Simulation summary

compound	symmetry	case	method	remark	result
SnSiO4	C2	+2% uniaxial strain along [001]	DFT (PBE)	doubtful	directional harmonic mean hole mass ⟨1/mh*⟩⁻¹ 6.223 mₑ
cubic Ag8SeS3	Pm-3m	-	PET-OMat-S (machine-learned potential)	-	c11 70.46 GPa; c12 71.26 GPa; c44 3.82 GPa
tetragonal CdTl2GeTe4	I-42m	uniaxial [001] strain of +1%	PET-MAD-S 1.6 (machine-learned potential)	without LO-TO splitting	highest optical phonon frequency at Γ 217 1/cm
hexagonal AlGaInP3	P63mc	-	DFT (PBEsol)	doubtful	static k value 12.2